Task: estimate the r²SCAN ΔSCF result for a nearest-neighbor H_i–H_i pair in α-quartz silicon(IV) oxide (charge 0, atom: Si with 4 O at 1.61 to 1.62 Å, 2.5 Å from the defect) (remark: such values missed their lab check; the frozen core may make Si's shifts 10 to 20% too large).
Answer: core-level Si 2p binding-energy shift (relative to the perfect crystal) 0.06 eV, initial-state part of the Si 2p shift (relative to the perfect crystal) 0.08 eV and final-state (screening) part of the Si 2p shift (relative to the perfect crystal) -0.02 eV